crystal, symmetry, system, functional, remark, result
(11-20)-oriented Pt3Ni surface, R-3m, 5.4 Å thin film, HSE06, -, "near-Fermi-level density of states (DOS, window half-width ≈ 0.2 eV) 0.404 states/eV per atom; spin polarization near the Fermi level -36.77 %; maximum local spin moment 1.446 Bohr magnetons"
RhCoZnAl, F-43m, -, PBEsol+SOC, -, "near-Fermi-level density of states (DOS, window half-width ≈ 0.2 eV) 0.478 states/eV per atom"
(100)-oriented Sn3TeSe3 surface, P21/m, 8.8 Å thin film, PBEsol, -, "near-Fermi-level density of states (DOS, window half-width ≈ 0.2 eV) 0.300 states/eV per atom"
Mg3RuPd2Sn3, P-62m, -, r2SCAN, doubtful, "near-Fermi-level density of states (DOS, window half-width ≈ 0.2 eV) 0.451 states/eV per atom"